DFT results

Crystal, Symmetry, System, Functional, Remark, Result
tantalum nitride (TaN), P6̄m2, "self-supporting film (orientation (0001), thickness 1.3 nm), thickness 9 atomic layers, two Ta-terminated surfaces, plus an ordered top-side F adlayer, areal density 6.7 at./nm², T = 300 K, I ∥ [112̄0]", PBEsol + non-self-consistent spin-orbit coupling on rescaled r2SCAN geometries, not checked against measurements; a slightly lower magnetic state may exist; for the clean film: functionals differ widely on its moments, ballistic conductance normalized to the clean-film value in the same crystallographic direction 0.564
bare (0001)-oriented ruthenium surface, -, "C atom (bonded to 3 H and C) of intact adsorbed BuPO3H2, surface coverage 0.63 nm⁻²", r2SCAN on r2SCAN+rVV10 geometries, -, "Bader charge on C in the ground state 0.02 e; final-state partial charge on C from Bader analysis, including the charge of the core hole -1.11 e; adsorbate's uptake of Bader electrons in response to core ionisation (overstates the charge transfer) 0.29"
perovskite SrTiO3 with 4 Nd for Sr and 4 Al for Ti in 8 formula units, -, "one quasi-random cell, stress-free, space group Cc, pseudocubic axes a ≤ b ≤ c", PBEsol, the same calculation in r2SCAN+rVV10 missed its lab check; omits the quantum motion that keeps real SrTiO3 non-polar, frequency of the soft mode polarized along a 156 cm⁻¹; soft-mode wavenumber along b 142 cm⁻¹; soft TO mode frequency for E ∥ c 142 cm⁻¹; soft-mode fraction of the ionic dielectric constant along a 0.16; fraction of the b-axis ionic permittivity due to the soft mode 0.29; soft-mode fraction of the ionic dielectric constant along c 0.29
dissociation of adsorbed HCOOH into adsorbed CHOH and O on CO-precovered Rh(211) (9.4 CO per nm²), -, slab cell with a surface area of 1.07 nm², harmonic transition-state theory on RPBE//rev-vdW-DF2, "the barrier may be too high, as the path starts above the reactants' lowest state", "log10 k_b (s⁻¹ per site, unit coverages) at 300 °C 2.5; log₁₀ of the reaction probability per gas-surface collision at 300 °C, without blocking by the layer -32.2"
zinc blende gallium phosphide, F4̄3m, "Cd incorporated on the Ga sublattice paired with S incorporated on the P sublattice, lowest formation energy configuration for each q", HSE06, not checked against measurements, "relaxation volume in charge state 0 9.3 Å³; formation energy sensitivity to equibiaxial tensile strain in the (001) plane for the defect with charge 0, ∂E_form/∂ε -58 meV/%; minimum ∂E_form/∂ε over orientations, uniaxial tension along [110] with lateral relaxation, charge state 0 -31 meV/%; dE_f/dε for uniaxial stress ∥ [110] (ε > 0 in tension, q = 0, max. over orientations) -26 meV/%"
LaF₃(0001), -, "ligand transfer F* + Al(CH3)3 → CH3* + AlF(CH3)2, which hands CH3 to a top La atom (originally bonded to 9 F; already with 1 CH3 in place of as many F), 1.33 nm² slab cell", rev-vdW-DF2//r2SCAN+rVV10, r2SCAN+rVV10 missed its lab check on barriers; a higher saddle may lie on the way; a lower path may exist, ΔE‡ relative to the adsorbed state 1.59 eV; saddle-point energy relative to the separated reactants 0.38 eV; reverse barrier from the adsorbed products 0.35 eV
Ta, P42/mnm, "B trapped at a vacancy, the lowest of the inequivalent Ta sites, B next to 10 Ta", r2SCAN, -, smallest ħω of the three localized B modes in a rigid host lattice 21 meV; intermediate ħω of the three localized B modes in a rigid host lattice 27 meV; energy of the highest of the three local vibrational modes of B in a frozen host lattice 45 meV
upward diffusion of subsurface fluorine at the Co/Si-terminated (110) facet of CoSi₂, -, "weakest-bound F_ads of 4 per cell (4.9 atoms nm⁻²), starting 2.15–4.3 Å below the surface and ending in the first 2.15 Å below it, both at minimum-energy sites, coadsorbates staying on the surface", RPBE on rescaled rev-vdW-DF2 geometries, "not checked against measurements; metastable, as a structure with another adatom moved lies lower", "energy barrier for the entire pathway, neglecting zero-point vibrational energy 0.88 eV"